r2SCAN+U gives InGaUBr6 (P-31c) a magnetic moment per atom of 0.2 μB/atom. r²SCAN gives RbPu(AsO4)2 (P-1) a magnetic moment per atom of 0.0 μB/atom. r²SCAN gives Ba1 Cu1 O11 Ru5 (P63mc) a magnetic moment per atom of 0.0 μB/atom. r²SCAN gives Ru6 V5 W1 (P2/m) a magnetic moment per atom of 0.0 μB/atom. r²SCAN predicts that Co1 Cr2 Ir1 (I4/mmm) has a magnetic moment per atom of 0.0 μB/atom. r²SCAN predicts that Nb3Co2Si (Fd-3m) has a magnetic moment per atom of 0.4 μB/atom. r2SCAN+U+rVV10 predicts that Cl16 Mn3 Pb5 (Cm) has a magnetic moment per atom of 0.2 μB/atom. r²SCAN gives Au7 Gd3 Sn3 (P63/m) a magnetic moment per atom of 0.0 μB/atom. r2SCAN+U+rVV10 predicts that Ag2CuBr6 (P21/c) has a magnetic moment per atom of 0.0 μB/atom. r2SCAN+U+rVV10 predicts that RbMnICl6 (Cm) has a magnetic moment per atom of 0.3 μB/atom. r²SCAN predicts that TiVMnFe (P4mm) has a magnetic moment per atom of 0.3 μB/atom. r²SCAN predicts that Nb3Fe (Pm-3n) has a magnetic moment per atom of 0.0 μB/atom. r²SCAN gives C1 La6 N2 O2 (C2/m) a magnetic moment per atom of 0.1 μB/atom. r2SCAN+U predicts that Fe1 Ga1 Mn2 O6 (P1) has a magnetic moment per atom of 0.3 μB/atom. r²SCAN predicts that Ca2 Na3 O6 Pd1 (C2/m) has a magnetic moment per atom of 0.1 μB/atom. r²SCAN gives Ge2 Sc1 Y2 (Immm) a magnetic moment per atom of 0.0 μB/atom. r²SCAN gives Ag1 Cr1 Ga2 Rh4 (P4/mmm) a magnetic moment per atom of 0.0 μB/atom. r²SCAN gives Co4 La1 Zn8 (I4/mmm) a magnetic moment per atom of 0.0 μB/atom. r²SCAN predicts that Ir4 Ni3 V2 (C2/m) has a magnetic moment per atom of 0.2 μB/atom. r²SCAN gives As2 O8 Pu1 Rb3 (C2/m) a magnetic moment per atom of 0.0 μB/atom. r2SCAN+rVV10 predicts that Cr1 In1 Te2 (R-3m) has a magnetic moment per atom of 0.0 μB/atom. r²SCAN gives Ag1 Sn2 Sr8 (C2/m) a magnetic moment per atom of 0.1 μB/atom. r2SCAN+rVV10 gives Cl8 K1 Np1 Tl2 (P2/m) a magnetic moment per atom of 0.2 μB/atom. r²SCAN gives LaY2Al2 (P4/mbm) a magnetic moment per atom of 0.0 μB/atom. r²SCAN gives Co1 Nb1 Ti4 (P4/mmm) a magnetic moment per atom of 0.1 μB/atom. r²SCAN predicts that Nb1 Ta1 Ti1 (Fmm2) has a magnetic moment per atom of 0.0 μB/atom. r2SCAN+U predicts that Ac3 Fe2 Li1 O9 (P-3m1) has a magnetic moment per atom of 0.5 μB/atom. r2SCAN+rVV10 predicts that Na2 Np2 Pa1 Se6 (C2/m) has a magnetic moment per atom of 0.0 μB/atom. r²SCAN gives C2 O6 Y1 (I-42d) a magnetic moment per atom of 0.1 μB/atom. r2SCAN+U predicts that MgMn2O4 (P1) has a magnetic moment per atom of 0.8 μB/atom. Experimentally, MgMn2O4 (phase not stated) has a saturation moment per atom of 0.029 μB (4.2 K, approximate). r²SCAN predicts that RhVO4 (Cmmm) has a magnetic moment per atom of 0.0 μB/atom. r²SCAN predicts that ordered Sc5As1.5P1.5 (P-62m) has a magnetic moment per atom of 0.0 μB/atom.